Calculations on Li₄Ba₃SrAs₄ (No. 164) with r2SCAN meta-GGA yield a net magnetization of 0.00 μB/atom.